Crystal; Space group; Case; Theory; ²⁷Al quadrupolar coupling constant [MHz]; Voronoi atomic spin population ρ [electrons]
alpha-aluminium oxide; R3̄c, No. 167; Mo at the Al position, charge +2, spin 1/2, about C1 symmetry, nucleus: Al with 6 O at 1.84 to 1.96 Å, 3.32 Å from the atom with the most spin; r²SCAN on HSE06 geometries; -1.63; 0.005
aluminium nitride (AlN); -; Pt at the Al position, charge 0, spin 3/2, about C3v symmetry, nucleus: Al with 4 N at 1.89 to 1.91 Å, 5.02 Å from the atom with the most spin; PBEsol on HSE06 geometries; 2.24; 0.005